Simulation summary

Within optPBE-vdW, trigonal InSb₂Se₃ (P3̄m1) is found to have a calculated energy gap between occupied and unoccupied states of 0.000 eV.
triclinic CrSr₂N₃ (P1̄) was studied in DFT-PBEsol, where its calculated energy gap between occupied and unoccupied states equals 0.703 eV.